First-principles data

PBEsol gives the (1 0 0) surface plane of tetragonal AuCuBi [P4/nmm] (8.4 Å film) a γ_surf of 0.76 J/m².
WC gives the (0 1 0) surface plane of orthorhombic Ga₃PAsSb [Imm2] (4.1 Å film) a calculated E_g^dir of 0.910 eV.
HSE06+D3(BJ) gives orthorhombic In₂AlAs₂Sb [Imm2] a calculated E_g^dir of 0.724 eV.
r2SCAN gives monoclinic ordered Hg₀.₅Zn₀.₅S [Cm] a calculated largest gap near E_F of 0.872 eV and a calculated energy separation between the highest filled and lowest empty states of 0.872 eV.
r2SCAN+rVV10 gives the (010) surface of Ga3AlN3P [Cm] (6.7 Å film) an ionization potential (IP) of 5.57 eV.
r2SCAN+D3(BJ) predicts that a 2D form of rhombohedral ordered InTe₀.₅Se₀.₅ [R3m] (2 layers) (remark: doubtful) has an ionization potential (IP) of 5.29 eV.
PBE predicts that the (1 0 0) surface plane of orthorhombic TiW₂ [Fmmm] (7.8 Å film) has an E_vac − E_F of 3.91 eV.
r2SCAN predicts that rhombohedral AgCu [R3̄m] has a cell volume per atom of 14.6 Å³/atom.
r2SCAN predicts that the (112̄0) surface plane of trigonal Cd₃S₂Se [P3̄m1] (5.8 Å film) has a γ_surf of 0.83 J/m².
PW91 gives cubic Laves phase MgCu₂ a density of electronic states g(E) within roughly 0.4 eV on either side of the Fermi level of 0.376 states/eV per atom.
PBEsol gives GaAl2PAs2 [Cm] a cell volume per atom of 21.9 Å³/atom.
r2SCAN gives the (0 0 1) surface plane of rock-salt LuBi (12.3 Å film) an E_vac − E_F of 4.06 eV.
PBEsol predicts that gold incorporated on the magnesium sublattice (Au_{Mg}) in rhombohedral ordered Mg₀.₅Cd₀.₅Sn₀.₅Si₀.₅O₃ [R3] (1 in 4) has a ΔE_sub of 7.88 eV.
PBE predicts that a neutral selenium monovacancy (V_{Se}) (3-fold site) in a sheet of Sb₂Se₂Te (under +1.5% of biaxial strain in its plane, 35-atom cell, from the pure elements) has an E_f of 1.45 eV.
HSE03 predicts that hexagonal Gd2O3 [P-3m1] has a net magnetization of 2.80 μB/atom.
HSE06@PBE gives a 2D form of Pt₃Se₂S₄ an E_vac − E_CBM of 4.25 eV.
PBE predicts that cubic AgPb₃ [Fm3̄m] has a cell volume per atom of 28.4 Å³/atom.
r2SCAN gives nitrogen incorporated on the oxygen sublattice (N_{O}) (next to 1 Cr and 2 Nb) in tetragonal CrNbO₄ [I4̄m2] (25% N) a unit cell dimension c of 9.691 angstrom, an average distance from the dopant site to its 3 nearest neighbors of 1.955 angstrom and a change in cell volume per atom of 0.709 %.
PBEsol gives bismuth incorporated on the silicon sublattice (Bi_{Si}) in orthorhombic ordered Sn₀.₅Ge₁.₅SiN₄ [Imm2] (1 in 4) a unit-cell parameter a of 5.972 angstrom, a b-axis length of 5.934 angstrom, a unit cell dimension c of 8.366 angstrom, an average distance from the dopant site to its 6 nearest neighbors of 2.246 angstrom and a change in cell volume per atom of 6.725 %.
PBEsol predicts that orthorhombic InGaAsN [Pmc2₁] has a cell volume per atom of 18.5 Å³/atom.
PBE gives the (0 0 1) surface plane of B27 TiSi (12.5 Å film) a density of electronic states g(E) within roughly 0.2 eV on either side of the Fermi level of 0.804 states/eV per atom.
PBEsol gives hexagonal Li₇Mg [P6̄m2] a density of electronic states g(E) within roughly 0.4 eV on either side of the Fermi level of 0.452 states/eV per atom.
LDA gives the (112̄0) surface plane of rhombohedral ordered Ga₀.₅Al₀.₅Sb [R3m] (6.6 Å film) a calculated E_g of 0.00 eV.
PBEsol gives a neutral scandium monovacancy (V_{Sc}) (next to 2 Se and 4 Te) in orthorhombic GeSc₂SeTe₃ [Imm2] (35-atom cell, from the pure elements) an E_f of 4.17 eV.